First-principles data

Within RPBE, antimony substituted into the Σ9 (221)[1-10] symmetric tilt grain boundary of fcc copper (one antimony atom for every 0.39 nm² of grain boundary, elongated normal to it at 0 K with transverse dimensions constrained, 80-site bicrystal of least width 5.1 Å, boundaries separated by 12 Å, strain based on the clean bicrystal's length, positive values tensile) is found to have an axial stress at an applied strain of 15.75% of 8.0 GPa, an axial stress at an applied strain of 16.5% of 8.4 GPa and an axial stress at an applied strain of 18% of 9.1 GPa.